DFT results

- Na3RbF4 (Imma), Imma order with 50% unlike pairs: HSE06@PBE computed energy band gap 6.84 eV